First-principles data

compound & symmetry & case & lab value & theory & result \\
\hline
Ti$_3$ThNa$_2$O$_9$ & Pnma, #62 & - & - & r2SCAN meta-GGA & total (electronic + ionic) dielectric constant 161 \\
Li$_5$SbSe & P4/mmm, #123 & - & - & r2SCAN meta-GGA & average volume per atom 18 Å^3/atom \\
tetragonal ZrO$_2$ & - & temperature: 300 & thermal conductivity = 3 W/(m K) (tetragonal, ceramic, yttria-stabilised (Y-TZP)) & Boltzmann equation in PBEsol & average lattice thermal conductivity at 300 K from the Boltzmann transport equation (PBEsol) 5.48 W/(m K) \\
InCdLiO$_3$ & Imm2, #44 & - & - & HSE06 hybrid DFT & calculated E$_g$ (direct) 2.96 eV \\
MoNbSi$_4$ & P4/mmm, #123 & - & - & r2SCAN+rVV10 & magnetization M 0.0 Bohr magnetons per atom \\
Cs2Mo3As3 & P-6m2 & - & - & PBEsol, quasi-harmonic to first order & orientationally averaged linear TEC α at T = 300 K (GGA-PBEsol) 18.0 ppm/°C; thermodynamic Gruneisen parameter γ$_{th}$ from PBEsol at T = 300 K 1.22; (∂P/∂T)_V at 300 K from PBEsol 1.78 MPa/K \\
Cd$_2$CuI$_5$ & Cmcm, #63 & - & - & HSE06 hybrid DFT & calculated E$_g$ (direct) 2.51 eV \\
Pt$_3$Ca$_2$ & Immm, #71 & - & - & r2SCAN meta-GGA & resistivity ρ at 300 K 13 μΩ-cm \\
NbSbO$_4$Cl$_2$ & Pm, #6 & - & - & r2SCAN+rVV10 & electron effective mass in the lightest direction 0.48 m0; maximum directional electron effective mass 3.81 m0; DOS effective mass of electrons m$_{de}$ 0.93 m0; energy separation to the next conduction band at the CBM 0.21 eV; closest approach in energy of the next band to the lowest conduction band in the vicinity of the CBM 0.13 eV; m$_h$* along the lightest direction 0.93 m0 \\
SnCdTeO$_6$ & P312, #149 & - & - & r2SCAN+rVV10 & largest principal effective mass of holes 5.33 m0; VB1–VB2 splitting at the VBM 0.23 eV; closest approach in energy of the next band to the lowest conduction band in the vicinity of the CBM 4.18 eV; minimum splitting between the top two valence bands near the VBM 0.01 eV; absolute CBM offset between spin channels 0.00 eV; absolute VBM offset between spin channels 0.00 eV \\
TlHgSb & P6$_3$/mmc, #194 & - & - & r2SCAN+rVV10 & density ρ 10.75 g/cm^3; cohesive energy 1.84 eV/atom; electronic density of states at the Fermi level N(E$_F$) 0.521 per eV per atom \\
OsBeGe & P4/nmm & - & - & r2SCAN meta-GGA & E$_f$ 0.0 eV/atom \\
AlTeBr3Cl4 & P213 & - & - & HSE06+D3 & magnetization M 0.0 Bohr magnetons per atom \\
hexagonal LiBH4 & P63mc & - & - & r2SCAN meta-GGA & optical dielectric constant 2.36; lowest zone-center optical phonon frequency -258 cm-1; highest Γ-point phonon frequency including LO–TO splitting 2563 cm-1 \\
LiZrRuGe & F-43m & - & - & r2SCAN meta-GGA & average volume per atom 15 Å^3/atom \\
potassium hexafluorobismuthate & R$\bar{3}$ & - & - & r2SCAN meta-GGA & calculated VBM–CBM gap 3.8 eV \\